First-principles data

Q: What does r2SCAN+rVV10//rev-vdW-DF2 give for the dissociation of adsorbed CH3O into adsorbed CH3 and O on the Al/Rh-terminated RhAl(110) surface (remark: not checked against measurements)?
A: The ΔrE for separately adsorbed species is -0.45 eV.

Task: estimate the harmonic transition-state theory on optB88-vdW//rev-vdW-DF2 result for the Mo(110) surface reaction step Al(CH3)2(s) + MoOF4(s) → Al(CH3)2F(s) + MoOF3(s), with (s) denoting an adsorbed surface species (remark: the same calculation in rev-vdW-DF2 missed its lab check on barriers; a pose with a barely broken bond is lower; only an estimate, as no saddle converged).
Answer: log10 of the reverse reaction rate per site in s⁻¹ at unit coverages and 300 °C 3.2

Task: estimate the r2SCAN result for a Zn atom (bonded to 5 O; 2.39 Å from the defect) at interstitial H (charge +1; as a hydroxyl; nearest metals Zn at 2.4 Å, Zn at 2.5 Å, In at 2.7 Å, Ga at 2.7 Å and Zn at 2.8 Å) in amorphous InGaZnO4 (cooled at 3 K/ps) (remark: such values missed their lab check; a learned potential made the glass; includes a lasting rearrangement of the glass).
Answer: ⁶⁷Zn quadrupolar coupling constant C_Q -25.2 MHz and asymmetry ηQ of the quadrupole coupling tensor 0.28

Task: estimate the r2SCAN+rVV10 result for acetic acid adsorbed on bare rutile TiO2(110) (0.87 intact molecules per nm²) (remark: at best metastable, as a reacted form is lower in r2SCAN+rVV10).
Answer: shortest bond length between an O atom of the adsorbate and an Ti atom of the surface 2.04 Å, closest H···O hydrogen-bonding contact from adsorbate O-H to the acceptor O 1.46 Å, largest Δd(O-H) on adsorption 0.078 Å, largest Δd(C-O) on adsorption -0.070 Å and largest C-C bond length change upon adsorption -0.006 Å

Q: What does HSE06-D3//r2SCAN+rVV10 give for atomic O adsorbed on fluorinated α-Al2O3(0001), with 5.1 terminal F and 5.1 bridging F per nm² (coverage of 0.73 nm⁻²) (remark: not checked against measurements; a bond of the surface opens)?
A: The binding energy to the surface (negative if bound) is -1.12 eV and the adsorption energy with respect to 1/2 O2(g) is 1.59 eV.

Task: estimate the r2SCAN result for F interstitial in amorphous In-Ga-O (In:Ga = 2:1) (fluorine incorporated as fluoride, binding gallium at 1.93 Å and two indium atoms at 2.18 and 2.48 Å, defect charge -1) (remark: a learned potential made the glass).
Answer: highest harmonic frequency from a partial Hessian of the defect atoms only 485 1/cm and Bader charge of that F -0.80 e

Task: estimate the LDA result for rutile-structured TiO2 with Ti-site co-substitution of 1 Y and 1 Ta per 8-f.u. supercell (lowest-energy configuration found, relaxed at zero stress, space group Cm, ideal rutile axes a ≤ b, single domain, clamped, 0 K) (remark: the same calculation in r2SCAN+rVV10 missed its lab check; the cell is polar, so this may be a frozen ferroelectric's response; undoped rutile TiO2 comes out much too soft).
Answer: mean zero-frequency dielectric permittivity ε(0) 113, εs along a 119, εb(0) 119 and static dielectric constant along c 99.6

Q: What does rev-vdW-DF2 give for the reaction Ru(chd)(CO)3* + O* → Ru(cyclo[CH2CHCHCHCHCH])(CO)3* + OH* on Ru(0001) (chd: 1,3-cyclohexadiene) (remark: this method missed its lab check)?
A: The barrier height from the separately adsorbed reactants is 1.74 eV.

Q: What does ωB97X-D3(BJ) give for gaseous Zr(iPr)Cl3 (name: trichloro(isopropyl)zirconium)?
A: The net atomic charge of zirconium in the Hirshfeld scheme is 0.63 e, the q_Hirshfeld(iPr) is -0.06 e and the net charge on each Cl atom from Hirshfeld population analysis is -0.19 e.

Q: What does DD-PBE0 on HSE06 geometries give for the H-H pair (H(i)–H(i)) in β-Si3N4 (charge -1, spin 1/2, about Cs symmetry, nucleus: Si with 4 N at 1.70 to 1.74 Å, 3.13 Å from the atom with the most spin) (remark: this charge is never the stable one)?
A: The Voronoi spin population of the atom is 0.032 electrons.

Task: estimate the PBE0-D3(BJ)//ωB97X-D3(BJ) result for the gas-phase ion-pair formation e⁻ + GeMe2(NH2) → GeMe(NH2)⁺ + CH3⁻ + e⁻ (remark: not checked against measurements).
Answer: thermochemical reaction threshold ΔE(0 K) 9.68 eV

Q: What does RPBE give for the Σ3 (112)[1-10] symmetric tilt CSL boundary in CsCl-type IrAl with Ir substituted by Ru (Γ = 1/0.88 atoms/nm²) (remark: not checked against measurements)?
A: The Rice-Wang change in work of separation per solute atom, solute at its most stable site on either fracture surface (negative if embrittling) is 0.33 eV.